First-principles data

## low-pressure Mg₃BN₃, copper substitutional on boron, 1 in 6
PBEsol results
total magnetic moment per cell: 2 Bohr magnetons
largest local magnetic moment (spin contribution): 0.382 Bohr magnetons

## La8SiBi5 [I-4], neutral Bi vacancy (site 1 of 2), 28-atom cell, from the pure elements
r2SCAN+D3(BJ)-ATM results
remark: doubtful: it includes the strain energy of another functional's geometry
formation enthalpy: 3.72 eV